DFT results

* LiSbO$_{3}$ in R-3c, (11-20) slab, 5.2 Å film: PBEsol surface energy 1.31 J/m²
* V$_{2}$Ba$_{2}$O$_{7}$ in C2/m, (110) slab, 6.2 Å film: vdW-DF3-opt2 (remark: doubtful: it includes the strain energy of another functional's geometry) surface energy 0.58 J/m²
* AuNb$_{8}$ in I4/mmm, (101) slab, 9.5 Å film: MS1 (remark: doubtful: it includes the strain energy of another functional's geometry) surface energy 2.49 J/m²
* CoLaGeN in P4/nmm, (100) slab, 5.7 Å film: r2SCAN surface energy 1.56 J/m²
* NiPtO$_{2}$ in R-3m, (11-20) slab, 5.7 Å film: r2SCAN (remark: not the ground state) surface energy 1.44 J/m²
* ZnPtRhSc in F-43m, (110) slab, 4.4 Å film: LDA (remark: doubtful: it includes the strain energy of another functional's geometry) surface energy 1.93 J/m²
* PdZrSc$_{2}$ in P4/mmm, (110) slab, 7.0 Å film: HSE06 (remark: doubtful: it includes the strain energy of another functional's geometry) surface energy 1.36 J/m²
* BaSi in Pnma, (010) slab, 6.1 Å film: HSE06 (remark: doubtful: it includes the strain energy of another functional's geometry) surface energy 0.62 J/m²